DFT results

When Ti2TeSe6 (#12) is calculated with DFT (LDA) (remark: doubtful: it includes the strain energy of another functional's geometry), the formation energy is -0.72 eV/atom.

We ran DFT-HSE06 on BeZn4S3Te2 (#160) and found that its computed widest gap near the Fermi level is 1.430 eV and its computed gap between filled and empty levels is 1.430 eV.

We ran OFR2 on a neutral Al-on-Mg antisite in Mg2IrAl3 (P63/mmc) (36-atom cell) and found that its density of states within about 0.4 eV of the Fermi level is 0.385 states/eV per atom.

When the (001) surface of Ca3Y (P4/nmm) (21.5 Å film) is calculated with HISS, the work function is 2.83 eV.

We ran DFT-HSE06 on Mg3IrCu2 (#164) and found that its density of states within about 0.4 eV of the Fermi level is 0.288 states/eV per atom.

We ran PET-OMat-S (machine-learned potential) on Ta2Mn3Si (#194) and found that its elastic constant C44 is 85.82 GPa, its Poisson's ratio (Hill average) is 0.313, its longitudinal speed of sound in a polycrystal is 5.210 km/s, its transverse speed of sound in a polycrystal is 2.720 km/s and its elastic Debye temperature is 383.4 K.

When the (10-10) face of Hf3IrAu2Al3 (#189) (5.8 Å thick layer) is calculated with DFT-HSE06, the density of states within about 0.2 eV of the Fermi level is 0.512 states/eV per atom.

We ran BEEF-vdW on a calcium-for-strontium substitution in SrRu2GeP (#107) (20% Ca-doped) and found that its density of states within about 0.4 eV of the Fermi level is 0.477 states/eV per atom.

We ran DFT-PBEsol on a (110) film of Ti4RhAg (about 8 Å thick, with Au for the outermost Rh) and found that its density of states within about 0.2 eV of the Fermi level is 0.875 states/eV per atom, its spin polarisation near the Fermi level is 14.39 % and its largest spin moment on one atom is 0.870 μB.

When a (111) surface slab of K2VBr6 (≈12-Å-thick layer with the outermost K substituted by Ag, indices in the ordered crystal's lattice basis) is calculated with DFT-r2SCAN, the spin polarisation near the Fermi level is 97.35 % and the largest spin moment on one atom is 1.221 μB.

When a cobalt-for-vanadium substitution in VSe (#63) (site fraction 1/16) is calculated with DFT-r2SCAN, the substitution energy is 1.65 eV.

When La2Ir4AlSn3 (P-4m2) is calculated with r2SCAN+SOC, the density of states within about 0.4 eV of the Fermi level is 0.571 states/eV per atom.